{"formula": "monoclinic Hf₃W₃C₅", "sg": "Cm, #8", "case": "neutral W vacancy (VW) (site 2 of 2), 33-atom cell, chemical potentials of the pure elements", "xc": "MACE-MPA-0 (machine-learned potential)", "defect formation energy [eV]": 3.29}
{"formula": "tetragonal Ba₃TaTi₂O₉", "sg": "P4/mmm, #123", "case": "neutral interstitial Ti (Tiᵢ), 30-atom cell, chemical potentials of the pure elements", "xc": "DFT (PBEsol)", "remark": "doubtful: it includes the strain energy of another functional's geometry", "defect formation energy [eV]": 4.82}
{"formula": "NbWAl6", "sg": "P4/mmm", "case": "neutral Nb-on-Al antisite (next to 8 Al, 2 Nb and 2 W), 32-atom cell, from the pure elements", "xc": "DFT (PBEsol)", "defect formation energy [eV]": 1.09}
{"formula": "InAl3Sb4", "sg": "Amm2", "case": "neutral Sb-on-Al antisite (site 2 of 2), 32-atom cell, from the pure elements", "xc": "DFT (PBEsol)", "defect formation energy [eV]": 1.53}
{"formula": "SnPtSSe3", "sg": "Pm", "case": "neutral S vacancy (next to 2 Pt and 1 Sn), 24-atom cell, from the pure elements", "xc": "SevenNet-l3i5 (machine-learned potential)", "remark": "doubtful: it includes the strain energy of another functional's geometry", "defect formation energy [eV]": 0.91}
{"formula": "tetragonal perovskite barium titanate", "case": "neutral Ti-on-Ba antisite (TiBa), 40-atom cell, chemical potentials of the pure elements", "xc": "DFT (PBEsol)", "defect formation energy [eV]": 2.58}
{"formula": "theta-alumina", "case": "neutral O vacancy (VO) (site 2 of 3), 30-atom host supercell, Al-rich regime", "xc": "PET-OMat-S (machine-learned potential)", "defect formation energy [eV]": 1.15}
{"formula": "rhombohedral ordered Ga₀.₂Al₀.₈N", "sg": "R3m, #160", "case": "neutral Ga-on-Al antisite (GaAl) (site 4 of 4), 40-atom cell, chemical potentials of the pure elements", "xc": "MACE-MPA-0 (machine-learned potential)", "defect formation energy [eV]": 1.84}